Calculated properties

According to r2SCAN+rVV10, CsRbCu2S2 [P21/m] has an electron mass parallel to the b-axis of 0.17 mₑ, an effective electron mass at 8° to the ab-plane normal of 1.1 mₑ and an electron m* at 8° relative to the a axis of 1.1 mₑ.

At the r2SCAN+rVV10 level, monoclinic As₂PSeSr₆ [P2₁/c] shows an avg. Bader vol. (Sr) of 23.3 Å^3, an avg. Bader vol. (As) of 54.7 Å^3, an avg. Bader vol. (P) of 44.6 Å^3 and an avg. Bader vol. (Se) of 43.6 Å^3.